First-principles data

Compound; Symmetry; Case; Method; Remark; Substitution energy [eV]
Ag2 Rh1 Sr5; P-1, no. 2; substitutional Au on the Rh site, 1 in 4; LDA; doubtful: it includes the strain energy of another functional's geometry; -1.20
Mo5Ge3C; P63/mcm; Pb substituting for Mo (8-fold site), 1 in 20; PET-MAD-S 1.6 (machine-learned potential); -; 3.99
Pt2 S1 Se5 Sn1; P3m1, no. 156; substitutional P on the S site, 1 in 4; HSE06+D3(BJ); doubtful: it includes the strain energy of another functional's geometry; 0.74
Cr1 V7; I4/mmm, no. 139; substitutional Ni on the Cr site, 1 in 4; r2SCAN; -; -0.91
B20 cobalt monosilicide; P2_13, no. 198; substitutional Au on the Si site, 1 in 16; vdW-DF-cx; doubtful: it includes the strain energy of another functional's geometry; 3.09
Ba2LaSbO6; C2/m; Bi substituting for Sb, 1 in 4; PET-OMat-S (machine-learned potential); -; 2.49
Cu2 Mg1 Se4 Si1; Pmn2_1, no. 31; substitutional Bi on the Si site, 1 in 4; rev-vdW-DF2; doubtful: it includes the strain energy of another functional's geometry; 1.44
Mn4 Ti1 W1; F-43m, no. 216; substitutional Zr on the Ti site, 1 in 4; MACE-MPA-0 (machine-learned potential); -; 0.56
Ir1 N3 Sr3; P6_3/m, no. 176; substitutional C on the N site, 1 in 12; LDA; doubtful: it includes the strain energy of another functional's geometry; 2.16
Cu2 Sb1 Te3; Cc, no. 9; substitutional Co on the Cu site (site 1 of 2), 1 in 12; PBEsol; -; 0.24
Sb1 Sc4 Te3; C2/m, no. 12; substitutional Se on the Te site (site 1 of 2), 1 in 18; PBEsol; -; -0.75
magnesium heptaboride; C2/m, no. 12; substitutional Be on the Mg site (2-fold site), 1 in 8; r2SCAN; -; 1.50
Ca1 In5 Zn1; P4/mmm, no. 123; substitutional Na on the Ca site, 1 in 4; HSE06; -; 1.07
Ba2 La1 O6 Ru1; R-3, no. 148; substitutional Ta on the Ba site, 1 in 6; PBEsol; doubtful: the cell isn't fully relaxed; 0.46
τ-manganese aluminum; P4/mmm, no. 123; substitutional Lu on the Mn site, 1 in 16; PBEsol; -; 1.35
As1 Ga4 N1 P2; Cm, no. 8; substitutional O on the P site (site 2 of 2), 1 in 8; rev-vdW-DF2; doubtful: it includes the strain energy of another functional's geometry; -1.37
Cu2 O3 Sr1; Cmmm, no. 65; substitutional Li on the Cu site, 1 in 12; vdW-DF2; doubtful: it includes the strain energy of another functional's geometry; -2.30
Al1 As1 Ga2 Sb2; Pm, no. 6; substitutional In on the Ga site (site 1 of 4), 1 in 8; r2SCAN+D3(BJ)-ATM; -; 0.36
ilmenite-type magnesium metasilicate; -; substitutional Hf on the Mg site, 1 in 14; HSE06; doubtful; 5.21
Al1 Hf2 Ni2 Sb1; Fdd2, no. 43; substitutional Nb on the Hf site, 1 in 8; PBEsol; -; 1.11
Ba1 Ga1 H1 Sn1; P3m1, no. 156; substitutional Sb on the Sn site, 1 in 9; PBEsol; doubtful; -0.11
chalcopyrite AgInSe2; I-42d; Ti substituting for In, 1 in 8; PBEsol; -; -0.57
Ga1 In3 P1 Sb3; R3m, no. 160; substitutional Se on the P site, 1 in 4; PET-OMat-S (machine-learned potential); -; -0.64
Bi1 La1 O2 Te1; I4mm, no. 107; substitutional Pb on the Bi site, 1 in 5; PBEsol; -; 0.32